individual Ir adatom at the Cu(111) B-step with triangular microfacets by transition-state theory on PBEsol with r2SCAN+rVV10's prefactor (remark: the same calculation in r2SCAN+rVV10 missed its lab check on barriers; the adatom is metastable, as it's lower once it enters or rearranges the surface) → adatom jump rate per path on the terrace at 25 °C 1.6e+10 s⁻¹, adatom jump rate per path on the terrace at 100 °C 4.1e+10 s⁻¹
single Rh adatom at an Ag-substituted A-type step of Rh(111), with every second edge atom replaced by Ag by transition-state theory on r2SCAN+rVV10 with PBEsol's prefactor (remark: this method missed its lab check on barriers; the adatom is metastable, as it's lower once it enters or rearranges the surface; the slab's magnetism may be an artefact; the added element's arrangement is assumed) → adatom jump rate per path on the terrace at 25 °C 4.5e+07 s⁻¹, adatom jump rate per path on the terrace at 100 °C 4.1e+08 s⁻¹, adatom jump rate per path on the terrace at 250 °C 4.9e+09 s⁻¹, adatom jump rate per path on the terrace at 400 °C 2e+10 s⁻¹